DFT results

When a polar Pca2_1 Hf0.5Zr0.5O2(001) slab between the (110) faces of two tungsten electrodes shorted together (N = 8 cation planes, ordered solid solution, bcc W coherently strained to the film, abrupt single-domain slab, polarization measured from cubic Fm-3m fluorite, P along bottom→top, one O atom inserted between cation planes 7 and 8 from the bottom, one O per 79 Å² in-plane, neutral cell, planes indexed from the interface the polarization points away from) is calculated with r2SCAN+rVV10 (remark: not checked against measurements), the mean cation Bader charge in cation plane 7 is 2.66 e and the mean cation Bader charge in cation plane 8 is 2.37 e.

We ran r2SCAN+rVV10 on a polar Pca2_1 Hf0.5Zr0.5O2(001) slab between the (110) faces of two molybdenum electrodes shorted together (8 cation planes thick, ordered alloy, bcc Mo strained to fit the film, abrupt single-domain model, polarization counted from cubic fluorite, polarized from bottom to top, with one added O atom in the top electrode, one per 79 Å², neutral cell, planes counted from the interface that the polarization points away from) (remark: not checked against measurements) and found that its mean cation Bader charge in cation plane 7 is 2.66 e and its mean cation Bader charge in cation plane 8 is 2.25 e.

We ran r2SCAN+rVV10 on a shorted metal-ferroelectric-metal structure of Pca2_1 Hf0.5Zr0.5O2(001) with Hf-terminated HfN(111) as top and bottom electrodes (8 cation planes thick, ordered alloy, rock-salt HfN strained to fit the film, abrupt single-domain model, polarization counted from cubic fluorite, polarized from bottom to top, with one O moved from the film's outermost layer into the electrode at the bottom interface, one per 79 Å², neutral cell, planes counted from the interface that the polarization points away from) (remark: not checked against measurements; the electrode is strained by up to 5.3%; the film became distorted at an interface) and found that its mean cation Bader charge in cation plane 7 is 2.56 e and its mean cation Bader charge in cation plane 8 is 2.00 e.

We ran r2SCAN+rVV10 on a shorted metal-ferroelectric-metal structure of Pca2_1 Hf0.5Zr0.5O2(001) with Ti-terminated TiN(111) as top and bottom electrodes (8 cation planes thick, ordered alloy, rock-salt TiN strained to fit the film, single domain, polarization counted from cubic fluorite, with Ge in place of all the outermost cations at its top interface, polarized toward the top interface, planes counted from the interface that the polarization points away from) (remark: not checked against measurements; an interface reacted) and found that its mean cation Bader charge in cation plane 7 is 2.66 e and its mean cation Bader charge in cation plane 8 is 0.85 e.